Compound & System & Method & Remark & Fermi contact term of the ⁶⁹Ga nucleus [MHz] & Principal ⁶⁹Ga hyperfine coupling constant of smallest magnitude [MHz] & Gallium-69 principal hyperfine parameter A of intermediate magnitude [MHz] & ⁶⁹Ga HFC tensor principal value of greatest magnitude [MHz] \\
\hline
amorphous Ga$_{2}$O$_{3}$ & Ga atom (neighbours O at 1.85, 1.89 and 1.98 Å; nearest metal Ga at 3.14 Å; 2.42 Å from the defect) with the most spin in its sphere at an O vacancy with one H 3.4 Å away (charge 0; as H on metal; the missing O was bonded to 3 Ga; the metals nearest to the vacant site are Ga at 2.2 Å, Ga at 2.4 Å, Ga at 2.6 Å, Ga at 3.1 Å and Ga at 3.3 Å) & HSE06 on r²SCAN geometries & not checked against measurements; a learned potential made the glass; this method's Ga and In couplings were 30 to 70% too small in two measured radicals; the isotropic part lacks core polarization; this form is never the stable one in HSE06 & 4618 & 4531 & 4532 & 4790 \\